Computed values

Al-doped rutile TiO2 with 2 Al replacing Ti and 1 O vacancy per 8 formula units, lowest-energy arrangement considered, -1% biaxial epitaxial strain, (001) film, space group Cm, ideal rutile axes ordered a ≤ b, single-domain state at 0 K with strain held fixed by r2SCAN+rVV10 with PBEsol's Born charges and ε∞ (remark: this method missed its lab check; undoped rutile TiO2 comes out much too soft) → permittivity between fields of ±1 MV/cm (normal to the film) 63.8, polarization induced by 1 MV/cm (normal to the film, in the stiffer sense) 5.34 μC/cm², energy density stored at 1 MV/cm (normal to the film, in the stiffer sense) 2.59 J/cm³
Ge-doped rutile TiO2 (1 Ge replacing Ti in 8 formula units), (101) film coherently strained to SnO2, space group P1, axes of the ideal rutile cell, single domain at 0 K and constant strain by r2SCAN+rVV10 with PBEsol's Born charges and ε∞ (remark: this method missed its lab check; the cell is polar, so this may be a frozen ferroelectric's response; undoped rutile TiO2 comes out much too soft) → permittivity between fields of ±1 MV/cm (normal to the film) 72.1, polarization induced by 1 MV/cm (normal to the film, in the stiffer sense) 6.20 μC/cm², energy density stored at 1 MV/cm (normal to the film, in the stiffer sense) 3.04 J/cm³